Simulation summary

With r²SCAN on HSE06 geometries, we obtain for Fe on Ga's site next to Sc on Ga's site in wurtzite GaN [P63mc] (charge +1, spin 2, about C1 symmetry, nucleus: Ga with 4 N at 1.92 to 1.97 Å, 3.24 Å from the atom with the most spin) (remark: the isotropic part lacks core polarization; in a test radical the isotropic part was over 25% off the all-electron value) an isotropic hyperfine parameter a(⁶⁹Ga) of 16.9 MHz and an axial hyperfine coupling constant b of ⁶⁹Ga (with A∥ = a + 2b) of 1.86 MHz.